LiNb(PO4)2 (C2/m) was studied in r²SCAN, where its mean Bader charge (Li) equals 0.93 e, its mean Bader charge (Nb) equals 3.03 e, its mean Bader charge (P) equals 3.91 e and its mean Bader charge (O) equals -1.47 e.
Within r²SCAN, Rb5PuO6 (C2/m) is found to have an energy above hull of 0.0 meV/atom, a cohesive energy of 4.05 eV/atom, a density of 5.23 g/cm³ and a formation energy with spin-orbit coupling of -2.105 eV/atom.
Within r²SCAN, InPaV2O8 (I-4) is found to have a net moment of 0.17 μB/atom.
Within HSE06, Cu3BrCl3 (P63/m) is found to have a calculated band gap of 0.00 eV.
Within r²SCAN+rVV10, monoclinic C4H8I2N4Zn (#14) is found to have a mean Bader basin volume (Zn) of 13.1 Å³, a mean Bader basin volume (C) of 8.6 Å³, a mean Bader basin volume (N) of 12.9 Å³, a mean Bader basin volume (H) of 6.1 Å³ and a mean Bader basin volume (I) of 54.0 Å³.
monoclinic Mn5Ru (#12) was studied in r²SCAN, where its electrons per atom (filled shells, Mn 3d) equals 5.6, its band centre from the Fermi level (filled shells, Mn 3d) equals -3.34 eV, its electrons per atom (filled shells, Ru 4d) equals 7.7 and its band centre from the Fermi level (filled shells, Ru 4d) equals -2.41 eV.
monoclinic Ti5NbN6 (#12) was studied in r²SCAN, where its plasma frequency equals 6.74 eV, its rms Fermi velocity equals 6.27 ×10⁵ m/s, its resistivity times mean free path equals 7.11 ×10⁻¹⁶ Ω m², its lowest plasma frequency equals 6.58 eV, its highest plasma frequency equals 6.89 eV and its resistivity times mean free path along best axis equals 6.84 ×10⁻¹⁶ Ω m².
cubic Ta2Ru6C (#225) was studied in HSE06, where its calculated band gap equals 0.00 eV.
AgZnCrF6 (P-31c) was studied in r²SCAN+U, where its nearest neighbours (Cr–F) equals 1.92 Å, its nearest neighbours (Zn–F) equals 2.04 Å and its nearest neighbours (Ag–F) equals 2.46 Å.
Mg3Ag4Ga2 (C2/m) was studied in r²SCAN, where its width of hyperbolic range equals 0.00 eV and its mean interband ε2 from 800 to 2500 nm equals 47.
hexagonal Zr5Ge3Si (#193) was studied in r²SCAN (remark: metallic, and in good metals electrons carry most of the heat), where its bulk over shear modulus equals 1.48, its longitudinal sound speed equals 6.01 km/s, its transverse sound speed equals 3.59 km/s, its mean sound speed equals 3.97 km/s, its Debye temperature equals 444 K and its minimum lattice thermal conductivity equals 1.0 W/(m K).
TaVNiPt (Pmmm) was studied in r²SCAN, where its electrons per atom (filled shells, Ta 5d) equals 4.1, its band centre from the Fermi level (filled shells, Ta 5d) equals -2.80 eV, its electrons per atom (filled shells, V 3d) equals 4.0, its band centre from the Fermi level (filled shells, V 3d) equals -1.76 eV, its electrons per atom (filled shells, Ni 3d) equals 8.8 and its band centre from the Fermi level (filled shells, Ni 3d) equals -2.20 eV.
Within r²SCAN, monoclinic TlCeNbO5 (#15) is found to have an electrons per atom (filled shells, Tl 6s) of 1.9, a band centre from the valence band top (filled shells, Tl 6s) of -2.34 eV, an electrons per atom (filled shells, Tl 6p) of 0.5, a band centre from the valence band top (filled shells, Tl 6p) of -2.30 eV, an electrons per atom (filled shells, Ce 5d) of 1.4 and a band centre from the valence band top (filled shells, Ce 5d) of -2.77 eV.
monoclinic Na3Pb2US6 (#12) was studied in HSE06, where its calculated least direct gap equals 2.24 eV.
Within r²SCAN+rVV10, cubic Ba4TiAs4 (#218) is found to have a mean Bader basin volume (Ba) of 30.2 Å³, a mean Bader basin volume (Ti) of 11.5 Å³ and a mean Bader basin volume (As) of 43.1 Å³.
Within r²SCAN shifted to the HSE06 gap, UO2Br2 (Pnma) is found to have a calculated onset above band gap of 0.04 eV, an onset of direct absorption at 10 per μm of 2.76 eV, a direct absorption at 589 nm of 0.00 per μm and an efficiency of an ideal solar cell 0.5 μm thick by direct absorption of 9.0 %.
Within r²SCAN, CaY2Zn6 (P6/mmm) is found to have an absorption of a small sphere in water (400 to 700 nm) of 34 μm²/μm³ and an absorption of a small sphere in water (700 to 1350 nm) of 4.7 μm²/μm³.
Within r²SCAN, PdCu2 (I4/mmm) is found to have an interband ε2 (0.5 eV) of 8.4, an interband ε2 (0.75 eV) of 22, an interband ε2 (1 eV) of 35, an interband ε2 (1.25 eV) of 30, an interband ε2 (1.5 eV) of 22 and an interband ε2 (2 eV) of 15.
Within r²SCAN, tetragonal Y6AgAl (#139) (remark: metallic, and in good metals electrons carry most of the heat) is found to have a bulk over shear modulus of 1.66, a longitudinal sound speed of 4.35 km/s, a transverse sound speed of 2.52 km/s, a mean sound speed of 2.79 km/s, a Debye temperature of 272 K and a minimum lattice thermal conductivity of 0.56 W/(m K).
Within r²SCAN, monoclinic Ca2Au2InAl3 (#8) is found to have an elastic constant (C44) of 70.5 GPa, an elastic constant (C55) of 47.8 GPa, an elastic constant (C66) of 39.7 GPa, an elastic constant (C15) of -4.3 GPa, an elastic constant (C25) of 2.4 GPa and an elastic constant (C35) of -1.4 GPa.
Ca2CuSi2 (C2/m) was studied in r²SCAN, where its mean Bader basin volume (Ca) equals 14.0 Å³, its mean Bader basin volume (Cu) equals 18.5 Å³ and its mean Bader basin volume (Si) equals 27.7 Å³.
Within r²SCAN, KCr5Se8 (C2/m) is found to have an other spins edge below the valence band top of 0.31 eV and an other spins edge above the conduction band bottom of 0.68 eV.
ThCoSi3 (I4mm) was studied in r²SCAN, where its elastic constant (C11) equals 230 GPa, its elastic constant (C12) equals 87.5 GPa, its elastic constant (C13) equals 93.4 GPa, its elastic constant (C33) equals 248 GPa, its elastic constant (C44) equals 78.4 GPa and its elastic constant (C66) equals 93.6 GPa.
tetragonal YCuZnGe2 (#119) was studied in r²SCAN, where its permittivity at 633 nm (ε1) equals 3.0 and its permittivity at 633 nm (ε2) equals 18.